Computed values

compound	case	theory	average Born effective charge of Zn perpendicular to the c axis [e]	mean Z*∥(Zn), parallel to c [e]	average Born effective charge of Mg perpendicular to the c axis [e]	mean Z*∥(Mg), parallel to c [e]	average Born effective charge of Be perpendicular to the c axis [e]	mean Z*∥(Be), parallel to c [e]
Be-doped wurtzite Zn₀.₆₇Mg₀.₃₃O with Be on 4.17% of cation sites	fully relaxed Zn₃₀Mg₁₆Be₂O₄₈ supercell, one special quasi-random structure	r2SCAN+rVV10	2.00	2.05	1.89	1.97	1.94	1.96